compound; space group; system; method; remark; result
Rh5Co; No. 123; at 6 GPa; vdW-DF2; -; "density of states within about 0.4 eV of the Fermi level 1.369 states/eV per atom; largest spin moment on one atom 1.461 μB"
In4Pd4BiSb3; P-43m; -; r2SCAN meta-GGA; -; density of states within about 0.4 eV of the Fermi level 0.392 states/eV per atom
SnGeSi4; No. 156; -; vdW-DF3-opt2; -; density of states within about 0.4 eV of the Fermi level 0.091 states/eV per atom
Ca2LaSe3; No. 12; -; r²SCAN+SOC; -; density of states within about 0.4 eV of the Fermi level 0.282 states/eV per atom
WMn2Ga; No. 123; -; DFT (PBEsol); -; "density of states within about 0.4 eV of the Fermi level 0.968 states/eV per atom; spin polarisation near the Fermi level -26.72 %; highest zone-centre vibration of the computed cell 287.2 cm⁻¹; largest spin moment on one atom 0.336 μB"
La3As2Se; C2/m; -; HSEsol+SOC; -; density of states within about 0.4 eV of the Fermi level 0.272 states/eV per atom
Hf2ZrTi3N6; No. 12; +1.6% [100] uniaxial strain, lateral dimensions fixed; HSE03+SOC; -; "density of states within about 0.4 eV of the Fermi level 0.338 states/eV per atom; energy relative to the unstrained cell 4.009 meV/atom; uniaxial stress, positive in tension 7.405 GPa"
Ti2LiSn; No. 65; -; HSE06 hybrid DFT; -; density of states within about 0.4 eV of the Fermi level 0.705 states/eV per atom
Pd4Ni; No. 12; -; HSE06 hybrid DFT; -; "density of states within about 0.4 eV of the Fermi level 0.479 states/eV per atom; spin polarisation near the Fermi level -54.39 %; largest spin moment on one atom 1.388 μB"
9R-barium ruthenium trioxide; No. 166; +1.6% [0001] uniaxial strain, lateral dimensions fixed; WC; -; density of states within about 0.4 eV of the Fermi level 0.598 states/eV per atom
MnIr3; No. 123; +2.25% biaxial strain parallel to (110); MS1; not the ground state; "density of states within about 0.4 eV of the Fermi level 0.977 states/eV per atom; largest spin moment on one atom 3.205 μB"
Mn6Bi3Se2S; No. 12; -; HSEsol; not the ground state; "density of states within about 0.4 eV of the Fermi level 0.193 states/eV per atom; spin polarisation near the Fermi level 17.08 %; largest spin moment on one atom 4.535 μB; energy of mixing from Mn2BiS and Mn2BiSe in the R-3m structure 2.360 meV/atom"
Rh8CuAu; No. 83; -; LAK; -; density of states within about 0.4 eV of the Fermi level 1.284 states/eV per atom
WC-type NbN; P-6m2; -; rev-vdW-DF2; -; density of states within about 0.4 eV of the Fermi level 0.158 states/eV per atom
SrCa3Pt6Cu2; R3m; -; r2SCAN meta-GGA; -; "density of states within about 0.4 eV of the Fermi level 0.452 states/eV per atom; highest zone-centre vibration of the computed cell 236.1 cm⁻¹; energy of mixing from Ca2Pt3Cu and Sr2Pt3Cu in the R-3m structure 4.948 meV/atom"
Sc4PdAu3Ag4; Imm2; -; LAK; -; density of states within about 0.4 eV of the Fermi level 0.387 states/eV per atom
TiNiPd2; No. 123; -; DFT-LDA; -; density of states within about 0.4 eV of the Fermi level 0.884 states/eV per atom
Mg6La4LiAg; No. 42; -; BEEF-vdW; -; density of states within about 0.4 eV of the Fermi level 0.915 states/eV per atom
InGaSbAs; No. 129; -; DFT (PBEsol); doubtful; density of states within about 0.4 eV of the Fermi level 0.380 states/eV per atom
Cu2SiO4; No. 122; -; PBEsol+SOC; -; "density of states within about 0.4 eV of the Fermi level 0.815 states/eV per atom; largest spin moment on one atom 0.390 μB; largest orbital moment on one atom, in size 0.075 μB"
pyrite-type platinum dibismuthide; No. 205; -; WC; -; density of states within about 0.4 eV of the Fermi level 0.404 states/eV per atom
C40 tantalum digermanide; -; -; OFR2; -; density of states within about 0.4 eV of the Fermi level 0.311 states/eV per atom
TaNbW10; No. 2; -; rMS-RPBEl; -; density of states within about 0.4 eV of the Fermi level 0.393 states/eV per atom
Al3GaN2As2; No. 35; -; DFT (PBEsol); -; density of states within about 0.4 eV of the Fermi level 0.176 states/eV per atom
W5Cu; No. 65; -; DFT (PBEsol); -; "density of states within about 0.4 eV of the Fermi level 0.865 states/eV per atom; highest zone-centre vibration of the computed cell 206.5 cm⁻¹"
GdIr2Si2; No. 139; (001)-plane biaxial strain: +2%, cell clamped out of plane; r2SCAN meta-GGA; -; "density of states within about 0.4 eV of the Fermi level 0.312 states/eV per atom; highest zone-centre vibration of the computed cell 451.1 cm⁻¹; largest spin moment on one atom 7.155 μB; energy relative to the unstrained cell 18.74 meV/atom; mean in-plane stress, positive in tension 8.585 GPa"
fluorite-type PtSn2; Fm-3m; -; DFT-LDA; doubtful; density of states within about 0.4 eV of the Fermi level 0.423 states/eV per atom
La2Au4Zn2GaSn; No. 21; -; HSE06 hybrid DFT; -; "density of states within about 0.4 eV of the Fermi level 0.468 states/eV per atom; energy of mixing from LaAu2ZnGa and LaAu2ZnSn in the I-4m2 structure -1.036 meV/atom"
SiSe; P-1; -; rVV10; -; density of states within about 0.4 eV of the Fermi level 0.079 states/eV per atom
Ta5Mo; No. 10; -; DFT (PBEsol); -; density of states within about 0.4 eV of the Fermi level 1.108 states/eV per atom
BaAuGe3; No. 107; -; WC; -; density of states within about 0.4 eV of the Fermi level 0.272 states/eV per atom
TiWSi; No. 62; -; DFT (PBEsol); -; density of states within about 0.4 eV of the Fermi level 0.474 states/eV per atom